DFT results

According to transition-state theory on r²SCAN+rVV10 (no better than guessing on published processes), the initial uptake of bis(cyclopentadienyl)ruthenium after the inhibitor pyridine (100 Pa; a full layer wherever it stays) on pristine TiN(100) against an amorphous SiO₂ surface carrying 4.1 OH groups per nm² (10 Pa precursor partial pressure) (remark: this method missed its lab check on sticking probabilities; first steps on ideal surfaces, not a film's selectivity; one patch of a glass that a learned potential made; the slab has a lower form; this approach missed its lab check on selectivity; uptake on TiN(100) may be too low) has a lg of the uptake rate on TiN(100) relative to that on SiO₂, at 150 °C of -25.1, a lg of the uptake rate on TiN(100) relative to that on SiO₂, at 250 °C of -21.1 and a lg of the uptake rate on TiN(100) relative to that on SiO₂, at 350 °C of -18.3.